Computed values

r2SCAN+U gives Li₄Mn₃Sn(PO₄)₄ [#6] an absolute value of the spin moment μS at the Mn site (SOC included) of 4.22 μB and a total spin magnetic moment with spin-orbit coupling of 5.00 μB per formula unit. r2SCAN+U predicts that Ra2CoReO6 [Fm-3m] has an absolute value of the spin moment μS at the Co site (SOC included) of 2.61 μB, an absolute value of the spin moment μS at the Re site (SOC included) of 0.39 μB and a total spin magnetic moment with spin-orbit coupling of 2.04 μB per formula unit. r2SCAN+rVV10 predicts that Zn₂PuBr₈ [#12] has an absolute value of the spin moment μS at the Pu site (SOC included) of 3.89 μB. r2SCAN+U+rVV10 predicts that TlNiVBr₆ [#5] has an absolute value of the spin moment μS at the Ni site (SOC included) of 1.62 μB and an absolute value of the spin moment μS at the V site (SOC included) of 1.85 μB. r²SCAN gives Co₄Ir₅ [#71] an absolute value of the spin moment μS at the Co site (SOC included) of 1.91 μB. r²SCAN gives Li₂AgHgF₈ [#2] an absolute value of the spin moment μS at the Hg site (SOC included) of 0.31 μB. r2SCAN+U predicts that Sr₃Co₂CmO₈ [#8] has an absolute value of the spin moment μS at the Co site (SOC included) of 1.68 μB, an absolute local spin moment on curium including SOC of 6.21 μB and a total spin magnetic moment with spin-orbit coupling of 9.83 μB per formula unit. r²SCAN gives ScMgSb [#129] an absolute value of the spin moment μS at the Sc site (SOC included) of 0.38 μB and a total spin magnetic moment with spin-orbit coupling of 0.56 μB per formula unit. r2SCAN+U predicts that CoTiTeO₆ [#163] has an absolute value of the spin moment μS at the Co site (SOC included) of 2.68 μB. r²SCAN predicts that MgV₂Pt₉ [#123] has an absolute value of the spin moment μS at the V site (SOC included) of 1.37 μB. r²SCAN predicts that Ba₂Bi₂CuMgF₁₄ [#15] has an absolute value of the spin moment μS at the Cu site (SOC included) of 0.77 μB and a total spin magnetic moment with spin-orbit coupling of 1.00 μB per formula unit. r2SCAN+U predicts that RbRaUO4 [I4mm] has an absolute value of the spin moment μS at the U site (SOC included) of 0.81 μB. r²SCAN gives Sc₄CoNi₂Pt [#166] an absolute value of the spin moment μS at the Co site (SOC included) of 1.43 μB and an absolute value of the spin moment μS at the Ni site (SOC included) of 0.50 μB. r2SCAN+U predicts that NaAgPuBr₅ [#15] has an absolute value of the spin moment μS at the Pu site (SOC included) of 4.65 μB and a total spin magnetic moment with spin-orbit coupling of 4.86 μB per formula unit. r2SCAN+U predicts that BiMn2O2(AsO4) [Pnma] has an absolute value of the spin moment μS at the Mn site (SOC included) of 4.16 μB. r²SCAN gives orthorhombic cobalt ditelluride [#58] an absolute value of the spin moment μS at the Co site (SOC included) of 1.17 μB and a total spin magnetic moment with spin-orbit coupling of 1.00 μB per formula unit. r2SCAN+rVV10 gives Tl₃Cu₂Br₂Cl₅ [#139] an absolute value of the spin moment μS at the Cu site (SOC included) of 0.44 μB. r²SCAN gives UFe₄Al₈ [#139] an absolute value of the spin moment μS at the U site (SOC included) of 1.95 μB and a total spin magnetic moment with spin-orbit coupling of 1.93 μB per formula unit. r2SCAN+U predicts that RaYCuFeO₅ [#99] has an absolute value of the spin moment μS at the Cu site (SOC included) of 0.49 μB and an absolute value of the spin moment μS at the Fe site (SOC included) of 3.71 μB. r²SCAN gives TaWMn₄ [#216] an absolute value of the spin moment μS at the Mn site (SOC included) of 2.09 μB. r²SCAN predicts that YCoIrGe₂ [#119] has an absolute value of the spin moment μS at the Co site (SOC included) of 0.77 μB. r²SCAN predicts that ZrTa₂Mn₃ [#123] has an absolute value of the spin moment μS at the Mn site (SOC included) of 0.29 μB and a total spin magnetic moment with spin-orbit coupling of 0.42 μB per formula unit. r²SCAN gives Zr₄TaFe₅ [#123] an absolute value of the spin moment μS at the Fe site (SOC included) of 1.46 μB. r²SCAN predicts that Sc₂MnSnC [#123] has an absolute value of the spin moment μS at the Mn site (SOC included) of 3.35 μB.